Simulation summary

Compound	Symmetry	Case	Method	Remark	Result
Mg<sub>2</sub>Se<sub>2</sub>TeZn	I-4m2	+1.12% shear deformation between [100] and [001]	DFT-HSE06	-	computed E<sub>g</sub> 2.5 eV
ordered Sc<sub>2</sub>In<sub>0.5</sub>Al<sub>0.25</sub>Ga<sub>0.25</sub>	Imm2	+3% (100) biaxial strain	DFT-PBEsol	-	density of states N(E) averaged over approximately E<sub>F</sub> ± 0.4 eV 1.164 states/eV per atom; strain energy 14.32 meV/atom; average in-plane stress (σ<sub>xx</sub> + σ<sub>yy</sub>)/2 (tensile > 0) 3.281 GPa
Co<sub>2</sub>Ge<sub>2</sub>Nb	P4/mbm	-	revTPSS	doubtful	density of states N(E) averaged over approximately E<sub>F</sub> ± 0.2 eV 0.789 states/eV per atom
GaS<sub>3</sub>Sc<sub>3</sub>Se<sub>3</sub>	R3	with the lattice vectors of Sc<sub>3</sub>InSe<sub>3</sub>S<sub>3</sub>	mBJ	-	computed E<sub>g</sub>^dir 1.995 eV